Calculated properties

Calculations on ilmenite cadmium metastannate (R3̄) with HSEsol+SOC yield a volume of 13 Å³ per atom.

With PET-OMAD-S (machine-learned potential), we obtain for Mg3PtSi3Ge2 (P-62m) a volume of 17 Å³ per atom.